Computed values

YInAlN₃ (space group #4), strained +1.2% in shear between [100] and [010] by GGA-PBEsol -> mean distance to the nearest neighbour 1.997 Å, shortest distance from N to its first shell of neighbours 1.883 Å, longest distance from N to its first shell of neighbours 1.922 Å
Ca₂SnZrO₆ (space group #225), at a pressure of 20 GPa by PET-MAD-S 1.6+D3(BJ) (machine-learned potential) -> lowest optical phonon at the zone centre (negative if imaginary) -288.4 cm⁻¹
B₁₂PbSn (space group #123) by GLLB-SC -> calculated band gap 1.39 eV
MgZnO₂ (space group #115), biaxial ε∥ = +0.5%, (001) plane by GGA-PBE (remark: without LO-TO splitting) -> highest zone-center phonon 515 cm-1
Cr3SnP (space group P-421m) by MS2 (remark: doubtful) -> calculated band gap 0.00 eV
CuVS₂ (space group #164) by MACE-MPA-0 (machine-learned potential) (remark: not the ground state) -> formation energy -0.55 eV/atom
HfTaNbZrO₈ (space group #35), [100] axis strained by +3%, remaining dimensions unchanged by GGA-PBE -> calculated band gap 0.00 eV
disodium selenide (space group #194), at a pressure of 0.5 GPa by GGA-PBE -> lattice constant a 4.861 Å, lattice constant c 6.734 Å, density 3.011 g/cm³, mean distance to the nearest neighbour 2.962 Å [experiment: Na2Se (Fm-3m) at ambient pressure: density 2.5 g/cm³]
NbW₂C₃ (space group #194) by r²SCAN (remark: doubtful: the cells may differ in a second way, such as a distortion that only some of them made, so their differences needn't come from the stated change) -> energy relative to the P3m1 order with 17% unlike pairs -423.0 meV/atom
Cs₂LiTiF₆ (space group #225), at a pressure of 3 GPa by LDA -> magnetic moment 0.10 μB/atom
InAl₄P₃As₂ (space group #160) by GGA-PBE -> lattice constant a 4.019 Å, lattice constant c 49.24 Å, density 3.366 g/cm³, mean distance to the nearest neighbour 2.418 Å, shortest distance from As to its first shell of neighbours 2.467 Å, longest distance from As to its first shell of neighbours 2.659 Å
tetragonal rutile stannic oxide, biaxial ε∥ = +2.4%, (001) plane by rigid-ion Morse (force field) -> energy relative to the unstrained cell 16.70 meV/atom, mean in-plane stress, positive in tension 8.971 GPa
InAlSb₂ (space group #160), strained +2.25% in shear between [1-100] and [0001] by GGA-PBE -> lowest optical phonon at the zone centre (negative if imaginary) 40.36 cm⁻¹
InGaAl₂N₄ (space group #111), [100] axis strained by +2%, remaining dimensions unchanged by GGA-PBE -> mean distance to the nearest neighbour 1.973 Å, shortest distance from Ga to its first shell of neighbours 2.007 Å, longest distance from Ga to its first shell of neighbours 2.007 Å
cubic perovskite strontium zirconium oxide by WC -> Poisson's ratio (Hill average) 0.260, longitudinal speed of sound in a polycrystal 7.369 km/s, transverse speed of sound in a polycrystal 4.199 km/s, elastic Debye temperature 574.5 K [experiment: SrZrO3 (Pnma): Poisson's ratio 0.25]
TaSbSe₅ (space group #107) by PET-OMat-S (machine-learned potential) -> formation energy 0.02 eV/atom